[GGA-PBE] orthorhombic PtSi (space group Pnma), +3% uniaxial strain along [100]: longest distance from Si to its first shell of neighbours = 2.907 Å, mean transverse strain = -0.903 %
[GGA-PBE] TiSi (space group Cmmm), +2% uniaxial strain along [010]: longest distance from Si to its first shell of neighbours = 2.866 Å, mean transverse strain = -0.535 %
[LDA] SnSi2Ge3 (space group Imm2), -2% uniaxial strain along [010]: longest distance from Si to its first shell of neighbours = 2.408 Å, mean transverse strain = 0.425 %
[r²SCAN] ZrTa2HfSi4 (space group Pmm2), -2% biaxial strain in the (001) plane: longest distance from Si to its first shell of neighbours = 3.127 Å, strain normal to the (001) plane = 4.224 %
[GGA-PBEsol] ordered W0.5Mo0.5Si2 (space group P2), -0.8% biaxial strain in the (010) plane: longest distance from Si to its first shell of neighbours = 2.677 Å, strain normal to the (010) plane = 0.407 %
[GGA-PBEsol] ordered Ge0.25Si0.75O2 (space group Immm), +2.25% biaxial strain in the (001) plane: longest distance from Si to its first shell of neighbours = 1.858 Å, strain normal to the (001) plane = -0.644 %
[GGA-PBEsol] Si3GeSn2 (space group Imm2), -2% uniaxial strain along [010]: longest distance from Si to its first shell of neighbours = 2.565 Å, mean transverse strain = 0.458 %
[GGA-PBEsol] Ni2GeSi (space group Pmc21), -1.5% uniaxial strain along [010]: longest distance from Si to its first shell of neighbours = 2.759 Å, mean transverse strain = 0.497 %